Calculated properties

compound & space group & system & theory & remark & result & observed \\
\hline
Ag$_{3}$TaSSe$_{3}$ & R3m & neutral vacancy on the silver sublattice, 32-atom simulation cell, with respect to the elemental phases & GAM & doubtful: it includes the strain energy of another functional's geometry & formation energy E$_{f}$ 0.50 eV & - \\
zinc-blende BeS & F-43m & Co substituting for Be, 1 in 27 & DSH & doubtful: the step to a band edge, which was taken from another method's bands, may not hold here & theoretical largest energy gap near the Fermi level 4.925 eV; theoretical energy separation between the highest filled and lowest empty states 4.925 eV & undoped BeS (F-43m): band gap 5.5 eV \\
TiPd$_{7}$ & I4/mmm & - & N12 & - & volume 14.7 Å^3/atom & - \\
Mg$_{5}$Rh$_{4}$Bi & P4/mmm & rhodium-site platinum (14-fold site), substituted fraction x = 1/16 & r²SCAN & - & N(E) within ~0.4 eV of E$_{F}$ 0.433 states/eV per atom & - \\
Ag$_{2}$CdSiS$_{2}$Se$_{2}$ & Fmm2 & (110) surface plane, film thickness 11.3 Å & PBEsol+D3 & doubtful: it includes the strain energy of another functional's geometry & surface energy 0.85 J m-2 & - \\
ordered In$_{0.125}$Al$_{0.875}$P$_{0.5}$As$_{0.5}$ & Pm & - & r²SCAN & - & unit-cell parameter a 6.876 Å; lattice constant b 3.973 Å; unit-cell parameter c 13.07 Å & - \\
CaNbRh & P4/nmm & calcium-site zirconium, substituted fraction x = 1/8 & r²SCAN & - & N(E) within ~0.4 eV of E$_{F}$ 0.695 states/eV per atom & - \\
V2Pt9Ga & P4/mmm & Ni substituting for Pt (site 1 of 4), 5.56% Ni & MS1 & - & N(E) within ~0.4 eV of E$_{F}$ 0.677 states/eV per atom; spin polarization P close to the Fermi level 34.54 %; net spin magnetization integrated over the cell 5.733 μB; maximum local spin moment 1.384 μB & - \\
NiGa$_{5}$ & I4/mcm & nickel-site manganese, substituted fraction x = 1/4 & HSE & doubtful & ΔE$_{sub}$ 2.82 eV & - \\
CuV2O6 & P-1 & (110) surface, 9.6 Å film & WC & - & maximum local spin moment 0.553 μB & - \\
U2Ir2Sn & P4/mbm & (100) surface, 3.8 Å film & rVV10 & - & net magnetic moment μ 0.92 μ_B/atom & - \\
ordered TiCoCuGa$_{0.5}$Al$_{0.5}$ & P-4m2 & - & SOGGA & - & volume 12.4 Å^3/atom & - \\
La$_{4}$RhPtTe$_{2}$ & P2/m & neutral vacancy on the lanthanum sublattice (next to 2 Pt, 1 Rh and 3 Te), 32-atom supercell & r2SCAN+SOC & - & N(E) within ~0.4 eV of E$_{F}$ 0.589 states/eV per atom & - \\
ordered Cs$_{0.5}$Rb$_{3.5}$AsI & Pm & - & HSE & doubtful: it includes the strain energy of another functional's geometry & energy of mixing ΔE$_{mix}$ (reference states: Cs$_{4}$AsI and Rb$_{4}$AsI, both in space group R-3m) 6.159 meV per atom & - \\
C49 titanium disilicide & Cmcm & - & MS-PBEl & - & N(E) within ~0.4 eV of E$_{F}$ 0.269 states/eV per atom & - \\
GaAl$_{5}$P$_{4}$As$_{2}$ & P3m1 & gallium-site lead, substituted fraction x = 1/4 & r²SCAN & - & unit-cell parameter a 3.936 Å; unit-cell parameter c 19.28 Å; average nearest-neighbor distance at the 4-coordinate dopant site 2.644 Å; volume change per atom 1.360 % & - \\
ZrRh8Sb2 & Immm & - & GGA-PBEsol & without LO-TO splitting & ω$_{max}$(Γ) 227 cm^-1 & - \\
Cl3 Rb1 Sr1 & P4/mbm, No. 127 & - & PBEsol+D3(BJ) & - & Voigt–Reuss–Hill shear modulus 9.21 GPa; Young's modulus E in the Hill approximation 24.86 GPa; single-crystal elastic constant C11 33.72 GPa; single-crystal elastic constant C12 28.04 GPa; single-crystal elastic constant C13 13.57 GPa; single-crystal elastic constant C33 74.93 GPa & - \\
NbMo$_{5}$Pt$_{2}$ & P-4m2 & - & GGA-PBEsol & - & N(E) within ~0.4 eV of E$_{F}$ 1.065 states/eV per atom; energy of mixing ΔE$_{mix}$ (reference states: Mo$_{3}$Pt and Nb$_{3}$Pt, both in space group Pm-3n) 0.106 meV per atom & - \\
Mo2 Re1 Se8 Ta1 & Pmm2, No. 25 & - & rVV10 & - & Poisson's ratio (Hill) 0.249 & - \\
In$_{2}$GeSiO$_{7}$ & Cm & neutral silicon antisite on the germanium site, 44-atom simulation cell, with respect to the elemental phases & r²SCAN & - & formation energy E$_{f}$ -3.68 eV & - \\
Rb$_{2}$KAt$_{3}$ & P-3m1 & (11-20) surface plane, film thickness 10.4 Å & HISS & - & ionization potential (IP) 6.00 eV & - \\
RuIrO$_{4}$ & I4$_{1}$md & (110) surface plane, film thickness 8.9 Å & r2SCAN+rVV10 & - & surface energy 2.46 J m-2 & - \\
Ta$_{2}$NbSi$_{2}$ & P4/mbm & (100) surface plane, film thickness 13.4 Å & r2SCAN+rVV10 & - & electron work function 4.52 eV & - \\